BaPdSnSi$_2$ (I4mm), neutral antisite Si on the Sn sublattice, periodic cell with 25 atoms by r2SCAN -> electronic density of states near the Fermi level (within about 0.4 eV) 0.337 states/eV per atom
K$_3$Na$_2$I$_5$ (Immm), (100) face, 9.5 Å thin film by PBEsol -> electron affinity χ 2.1 eV
Fe$_2$Cu$_4$AlIn$_7$ (C2) by PET-OMat-S (machine-learned potential) -> arithmetic mean of the Voigt and Reuss shear moduli 24.20 GPa, Young's modulus E in the Hill approximation 65.11 GPa, highest Gamma-point phonon wavenumber of the calculated cell 306.7 cm^-1, mixing energy relative to FeCu$_2$Al$_4$ and FeCu$_2$In$_4$ in the I4/mmm structure 13.57 meV per atom, Poisson's ratio (Hill) 0.345, polycrystalline longitudinal sound velocity 3.616 km/s
Pd$_5$Au$_4$Ag$_2$ (P$\bar{1}$), Pt atom occupying an Ag lattice site, substituted fraction x = 1/6 by PET-OMAD-S (machine-learned potential) -> substitution energy 0.2 eV
Pd$_2$CuSn (P4/mmm), neutral antisite Cu on the Sn sublattice, 32-atom supercell, referenced to the pure elements by PBEsol -> defect formation enthalpy ΔH$_f$ 0.7 eV
CoPt$_2$Pd (R$\bar{3}$m), (11$\bar{2}$0) face, 5.4 Å thin film by PBEsol -> mean nearest-neighbour (NN) spacing 2.517 Å, film thickness t from the outermost nuclear positions 4.100 Å, minimum interatomic distance 2.381 Å
chalcopyrite InGaSb$_2$, (110) face, 13.4 Å thin film by HSE06 -> mean nearest-neighbour (NN) spacing 2.697 Å, film thickness t from the outermost nuclear positions 12.00 Å, minimum interatomic distance 2.631 Å
Ta$_2$TiPt$_2$Se$_{10}$ (Cm) by r2SCAN+D3(BJ) -> formation energy from the elements -0.8 eV/atom
Zr$_2$Ti$_3$C$_5$ (R$\bar{3}$m), neutral missing C atom (site 2 of 3), 40-atom supercell, referenced to the pure elements by HSE06 (remark: doubtful: it includes the strain energy of another functional's geometry) -> defect formation enthalpy ΔH$_f$ 1.0 eV
CuHgF$_5$ (C2/m), Cd atom occupying a Hg lattice site, substituted fraction x = 1/4 by HSE06 (remark: doubtful: the cell isn't fully relaxed) -> substitution energy -2.5 eV
ScRhNi$_4$ (F$\bar{4}$3m), Pt atom occupying a Ni lattice site, substituted fraction x = 1/16 by r2SCAN -> electronic density of states near the Fermi level (within about 0.4 eV) 1.148 states/eV per atom, electron spin polarization in an energy window around E$_F$ -56.87 %, net spin magnetic moment per cell 10.69 Bohr magnetons, largest atomic spin magnetic moment 0.654 Bohr magnetons
YAgSnTe3 (P21/m), neutral Te vacancy (next to 2 Sn and 3 Y), 24-atom cell, from the pure elements by SOGGA11 (remark: doubtful: it includes the strain energy of another functional's geometry) -> defect formation enthalpy ΔH$_f$ 3.2 eV
Fe$_4$Pt$_5$ (I4/mmm) by PBEsol -> electronic density of states near the Fermi level (within about 0.2 eV) 1.031 states/eV per atom, electron spin polarization in an energy window around E$_F$ -52.08 %, second-order elastic constant C$_{11}$ 226.3 GPa, second-order elastic constant C$_{12}$ 269.5 GPa, second-order elastic constant C$_{13}$ 200.8 GPa, second-order elastic constant C$_{33}$ 307.3 GPa
zinc-blende InSb (F-43m) by r2SCAN -> lattice parameter a 6.558 Å, mass per unit volume 5.572 g/cc, mean nearest-neighbour (NN) spacing 2.840 Å, mean interatomic distance between antimony and its 4 nearest neighbouring atoms 2.840 Å [experimental value: a = 6.46 Å (zincblende, single crystal, 300 K), density = 5.77 g/cm³ (300 K)]
CoGaSn (F-43m), Pb substituting for Ga, 1 in 8 by HSE06 -> substitution energy 1.2 eV
CaCo$_2$Sb$_2$ (I4/mmm), (100) face, 8.5 Å thin film by optPBE-vdW -> electronic density of states near the Fermi level (within about 0.2 eV) 0.863 states/eV per atom, electron spin polarization in an energy window around E$_F$ -33.06 %, largest atomic spin magnetic moment 1.265 Bohr magnetons